Task: estimate the HSE06 result for Mg on Al's site next to Mg on Al's site in θ-Al2O3 [C2/m] (in its lowest form at each charge) (remark: the supercell may bias an open shell's anisotropy; not checked against measurements).
Answer: slope of defect formation energy vs. (001) biaxial tensile strain, charge state +1, Fermi level at VBM -366 meV/% and strain derivative of the defect formation energy under uniaxial tension along [100], charge state +1, Fermi level at the VBM -143 meV/%

Q: What does PBE0-D3(BJ)/SMD//B3LYP-D4 give for the aqueous cleavage of the Si-O bond of Si(OH)F2-OSi(OH)3 (a cluster model of SiO2) by HF with H3PO4 (3 further explicit waters, etchant at 1 mol/L, its parts already together, associative path) (remark: this method missed its lab check; the change with temperature is unreliable)?
A: The log10 k (Eyring, per bond, k in s⁻¹, 80 °C, 1 M preassociated etchant) is 5.8 and the log10 k (Eyring, per bond, k in s⁻¹, 160 °C, 1 M preassociated etchant) is 4.9.

Q: What does rev-vdW-DF2 give for CHOH on CO-precovered Rh(211) (9.4 CO/nm²) (A = 1.07 nm²) (remark: this method missed its lab check on clean surfaces)?
A: The formation energy relative to CH4(g), H2O(g) and H2(g) is 1.21 eV.

Task: estimate the r2SCAN+rVV10 result for the 8-formula-unit perovskite BaZrO3 cell containing 1 Ba in place of Zr and 1 vacant O site (lowest-energy configuration found, zero stress, space group P1, pseudocubic axes with a ≤ b ≤ c) (remark: this method missed its lab check; the cell is polar, so this may be a frozen ferroelectric's response).
Answer: soft-mode wavenumber along a 36 cm⁻¹, b-axis soft-mode frequency 36 cm⁻¹, c-axis soft-mode frequency 36 cm⁻¹, relative contribution of the soft mode to the lattice dielectric constant along a 0.14, proportion of the ionic dielectric response along b arising from the soft phonon 0.14 and fraction of the c-axis ionic permittivity due to the soft mode 0.27

Task: estimate the LC-ωPBE-D3(BJ)/SMD//B3LYP-D4 result for the aqueous oxidation of the Si-Si bond of SiH(OSiH3)2-SiH3 (a cluster model of silicon's native oxide) by peracetic acid with HF (3 further explicit waters, etchant at 1 mol/L, its parts already together, multistep oxidation) (remark: this method missed its lab check; the change with temperature is unreliable).
Answer: log10 k (Eyring, per bond, k in s⁻¹, 80 °C, 1 M preassociated etchant) -5.0

Q: What does r2SCAN with semicore states give for an O atom (bonded to 2 Ga and 1 Zn at 1.81 to 2.01 Å) in amorphous Ga-Zn oxide (Ga:Zn = 2:1) (defect-free, quenched sample 5) (remark: such values missed their lab check; a learned potential made the glass)?
A: The ¹⁷O quadrupole coupling C_Q (eQV_zz/h) is 5.40 MHz.

Q: What does r2SCAN molecular dynamics give for one impact of a neutral 5 eV O atom on adsorbate-free TiN(100) (θ = 0°, impact parameters 1.08 Å to the topmost N and 1.12 Å to Ti 0.2 Å below the top, T = 0 K, depth z positive into the slab from the highest host atom, z < 0 above it) (remark: one trajectory, not a mean)?
A: The shortest projectile–atom distance in the 44.6 fs snapshot is 1.65 angstrom, the shortest projectile–atom distance in the 54.7 fs snapshot is 1.73 angstrom, the shortest projectile–atom distance in the 81 fs snapshot is 1.65 angstrom, the shortest projectile–atom distance in the 175.3 fs snapshot is 1.77 angstrom, the shortest projectile–atom distance in the 263.5 fs snapshot is 1.54 angstrom and the shortest projectile–atom distance in the 306 fs snapshot is 1.61 angstrom.

Task: estimate the LC-ωPBE-D3(BJ)/SMD//B3LYP-D4 result for aqueous HF/H3PO4 etching of the Si-O bond of Si(OH)F2-OH (microsolvated by 3 additional H2O, c(preassociated etchant) = 1 mol/L, associative path) (remark: this method missed its lab check).
Answer: maximum Gibbs energy rise from the reactants or any minimum to a later transition state at 25 °C 36.2 kJ/mol and log10 k (Eyring, per bond, k in s⁻¹, 25 °C, 1 M preassociated etchant) 6.4